{"formula": "Mo", "experiment": "shear modulus = 122 GPa (298 K), Young's modulus = 343 GPa (298 K, wire), C11 = 450 GPa (bcc), C12 = 176 GPa (bcc, single crystal, 298 K)", "xc": "r²SCAN", "electronic DOS in a window of about ±0.2 eV centered on the Fermi energy [states/eV per atom]": 0.565, "average electron speed at the Fermi level [10⁵ m/s]": 8.281, "Hill-averaged shear modulus GH [GPa]": 125.9, "Hill Young's modulus EH [GPa]": 327.4, "elastic stiffness coefficient c11 [GPa]": 492.8, "elastic stiffness coefficient c12 [GPa]": 163.3}
{"formula": "HfZr2TiS8", "sg": "P-42m, #111", "xc": "PBEsol", "ρ [g/cm³]": 4.738, "average distance from each atom to its closest neighbor [Å]": 2.445, "lattice constant a [Å]": 6.176, "c-axis length [Å]": 6.113, "average distance from the S site to its first coordination shell [Å]": 2.494}